Calculated properties

Formula  Space group  Case  Functional  DOS near E_F (about ±0.4 eV) [states/eV per atom]
RuIr2NiAl4  P4mm  Cu substituting for Ir (14-fold site), 1 in 8  HSE03  0.223
triclinic Hf2Ta5MoC6  P1, triclinic  neutral molybdenum-on-hafnium antisite defect (MoHf) (site 2 of 2), 28-atom host supercell  r2SCAN  0.331